{"compound": "low-density a-InGaZnO4 (ρ = 4.75 g/cm³)", "system": "O atom (neighbours Zn at 1.90 Å (which has 4 O), In at 2.07 Å (4 O), In at 2.08 Å (5 O); 2.93 Å from the defect) at interstitial H (charge -1; as H on metal; nearest metals In at 1.8 Å, Ga at 3.0 Å, Ga at 3.0 Å, In at 3.0 Å and Zn at 3.1 Å)", "method": "LAK on r²SCAN geometries", "remark": "such values missed their lab check; a learned potential made the glass; usually not the lowest form at this charge", "quadrupole coupling C_Q of ¹⁷O [MHz]": 3.42, "field-gradient asymmetry η": 0.56}
{"compound": "amorphous In-Ga-Zn oxide (In:Ga:Zn = 5:1:6)", "system": "O atom (bonded to 3 In and 1 Ga; 3.87 Å from the defect) at an O vacancy holding one H (charge -1; as H on metal; the missing O was bonded to 2 In and 2 Zn; nearest metals Zn at 1.8 Å, In at 2.0 Å, Zn at 2.3 Å, In at 2.7 Å and In at 3.7 Å)", "method": "r²SCAN", "remark": "such values missed their lab check; a learned potential made the glass; it may ionize in a larger cell; metals trap two of the electrons, and in HSE06 such forms are almost never as stable as charge +1", "quadrupole coupling C_Q of ¹⁷O [MHz]": -1.76, "field-gradient asymmetry η": 0.58}